{"formula": "clean InN(0001)-(2×2) with In adatoms", "case": "reaction HCl(g) → Cl* + H* (dissociative adsorption; Cl goes to the In adatom and H to the In rest atom) at an adatom and the nearest rest atom (bare In and bare In), 1.30 nm² surface cell", "xc": "r2SCAN+rVV10", "remark": "its electronic state is in doubt; the path was followed in a higher electronic state", "Cl–In distance for the bond formed in the reaction, in the product [Å]": 2.36, "H–In distance for the bond formed in the reaction, in the product [Å]": 1.86}